Q: What does PBEsol give for a neutral antimony-on-zinc antisite in Sr₃Zn₄Sb₄ (strontium zinc antimonide) (C2/m) (33-atom supercell, referenced to the pure elements)?
A: The formation energy E_f is -0.01 eV.

Task: estimate the PBE result for a neutral In vacancy in InGa2Bi3 (P3m1) (24-atom cell, from the pure elements) (remark: doubtful).
Answer: formation energy E_f 1.10 eV

Task: estimate the optB88-vdW result for neutral interstitial hydrogen in ordered NaCl₀.₈Br₀.₂ (R-3m) (30-atom supercell, referenced to the pure elements) (remark: doubtful: it includes the strain energy of another functional's geometry).
Answer: formation energy E_f 2.50 eV

Q: What does PBEsol give for a neutral vacant nitrogen site (next to 3 Al and 1 Ga) in InGaAlN₃ (indium gallium aluminum nitride) (P3m1) (36-atom supercell, referenced to the pure elements)?
A: The formation energy E_f is 4.59 eV.

Task: estimate the SevenNet-0 (machine-learned potential) result for a neutral indium-on-phosphorus antisite in CuPt-ordered InP₀.₅As₀.₅ (R3m) (28-atom supercell, referenced to the pure elements).
Answer: formation energy E_f 1.41 eV

Task: estimate the PBE result for a neutral Ge vacancy in Si2SnGe (P-4m2) (32-atom cell, from the pure elements) (remark: doubtful).
Answer: formation energy E_f 3.28 eV

Q: What does rev-vdW-DF2 give for a neutral vacant sulfur site (next to 3 Ta) in CrTaS₄ (chromium tantalum sulfide) (P-6m2) (24-atom supercell, referenced to the pure elements)?
A: The formation energy E_f is 2.92 eV.

Q: What does PET-OMat-S (machine-learned potential) give for a neutral arsenic-on-aluminum antisite (site 2 of 2) in GaAl₂As₃ (gallium aluminum arsenide) (P3m1) (24-atom supercell, referenced to the pure elements)?
A: The formation energy E_f is 2.09 eV.

Q: What does LDA give for a neutral tungsten-on-molybdenum antisite in ordered Mo₀.₅W₀.₅S₂ (P-6m2) (24-atom supercell, referenced to the pure elements) (remark: doubtful: it includes the strain energy of another functional's geometry)?
A: The formation energy E_f is 0.16 eV.

Q: What does PBE+D3(BJ) give for a neutral Cd vacancy in PbCdI4 (R-3m) (24-atom cell, from the pure elements)?
A: The formation energy E_f is 3.38 eV.

Q: What does PBE give for a neutral aluminum-on-tantalum antisite in Ti-Ta-Nb-Al compound TiTa₂NbAl₁₂ (Pmmm) (32-atom supercell, referenced to the pure elements)?
A: The formation energy E_f is 2.15 eV.

Q: What does LDA give for a neutral I-on-Ag antisite (6-fold site) in Ag5O6I (R-3c) (24-atom cell, from the pure elements) (remark: doubtful: it includes the strain energy of another functional's geometry)?
A: The formation energy E_f is -0.30 eV.

Task: estimate the MS2 result for a neutral silicon-on-tin antisite in SnSi₅ (tin silicide) (I-4m2) (Si-rich environment, 30 atoms per supercell) (remark: doubtful: it includes the strain energy of another functional's geometry).
Answer: formation energy E_f 0.13 eV

Task: estimate the r2SCAN result for neutral interstitial oxygen in ordered WS₁.₅Se₀.₅ (P3m1) (24-atom supercell, referenced to the pure elements) (remark: doubtful: it includes the strain energy of another functional's geometry).
Answer: formation energy E_f 0.97 eV

Task: estimate the PBE result for a neutral vacant nickel site in pyrite-type NiAs₂ (As-rich environment, 24 atoms per supercell).
Answer: formation energy E_f 1.99 eV

Q: What does r2SCAN give for a neutral Hf vacancy in Ti2HfCN2 (Imm2) (30-atom cell, from the pure elements)?
A: The formation energy E_f is 4.67 eV.

Q: What does LDA give for a neutral germanium-on-silicon antisite in ordered MgGe₀.₅Si₀.₅N₂ (P2₁) (32-atom supercell, referenced to the pure elements)?
A: The formation energy E_f is 2.51 eV.

Q: What does MACE-MPA-0 (machine-learned potential) give for a neutral O interstitial in IrCuAl4 (I422) (24-atom cell, from the pure elements)?
A: The formation energy E_f is -4.27 eV.

Q: What does LDA give for a neutral tellurium-on-selenium antisite (site 2 of 2) in ordered GeS₀.₂₅Se₀.₅Te₀.₂₅ (Pm) (32-atom supercell, referenced to the pure elements) (remark: doubtful: it includes the strain energy of another functional's geometry)?
A: The formation energy E_f is 0.27 eV.

Task: estimate the PBEsol result for a neutral vacant oxygen site (next to 1 Au, 1 Cr and 1 V) in AuCrV₂O₇ (gold chromium vanadium oxide) (C2) (33-atom supercell, referenced to the pure elements).
Answer: formation energy E_f 3.10 eV

Task: estimate the r2SCAN result for a neutral vacant silicon site in GeSi₂N₄ (I-42d) (28-atom supercell, referenced to the pure elements) (remark: doubtful: it includes the strain energy of another functional's geometry).
Answer: formation energy E_f 10.59 eV

Q: What does LDA give for a neutral Nb-on-Mo antisite in NbMoS4 (P-6m2) (24-atom cell, from the pure elements) (remark: doubtful: it includes the strain energy of another functional's geometry)?
A: The formation energy E_f is -0.57 eV.

Task: estimate the PBE result for neutral interstitial fluorine in Al₅GaPAs₅ (Pm) (24-atom supercell, referenced to the pure elements).
Answer: formation energy E_f -2.20 eV

Task: estimate the r2SCAN result for a neutral Sb vacancy (next to 2 Al and 2 Ga) in Ga2AlSb3 (Cm) (30-atom cell, from the pure elements) (remark: doubtful).
Answer: formation energy E_f 3.49 eV

Q: What does rVV10 give for a neutral vacant niobium site in NbVCN (P3m1) (-1.5% biaxial (0001) strain, 36-atom supercell, elemental reference states) (remark: doubtful: it includes the strain energy of another functional's geometry)?
A: The formation energy E_f is 2.06 eV.

Q: What does PBE give for a neutral O vacancy (2-fold site) in NaH6Al3Se2O14 (R-3m) (26-atom cell, from the pure elements) (remark: doubtful: it includes the strain energy of another functional's geometry)?
A: The formation energy E_f is 0.87 eV.

Q: What does PBEsol give for a neutral vacant nitrogen site (next to 3 Mo and 1 W) in ordered W₀.₅Mo₀.₅N (P3m1) (36-atom supercell, referenced to the pure elements) (remark: doubtful)?
A: The formation energy E_f is 1.64 eV.

Task: estimate the PET-OMat-S (machine-learned potential) result for a neutral vacant sulfur site (next to 1 P) in a sheet of Mn₂PAsS₆ (30-atom supercell, referenced to the pure elements).
Answer: formation energy E_f 0.96 eV

Q: What does PBE give for a neutral bromine-on-phosphorus antisite in Hg₂PBr (R3m) (28-atom supercell, referenced to the pure elements)?
A: The formation energy E_f is -1.78 eV.

Q: What does rev-vdW-DF2 give for a neutral vacant silicon site (6-fold site) in Ni₃PdGe₂Si₂ (Pm) (32-atom supercell, referenced to the pure elements) (remark: doubtful: it includes the strain energy of another functional's geometry)?
A: The formation energy E_f is 1.54 eV.

Q: What does SevenNet-l3i5+D3(BJ) (machine-learned potential) give for neutral interstitial hydrogen in ordered Mg₀.₇₅Zn₀.₂₅O (Pm-3m) (32-atom supercell, referenced to the pure elements)?
A: The formation energy E_f is 2.86 eV.

Task: estimate the PBEsol result for neutral interstitial cesium in Cs₄Au₆S₅ (cesium gold sulfide) (P31m) (30-atom supercell, referenced to the pure elements).
Answer: formation energy E_f 0.82 eV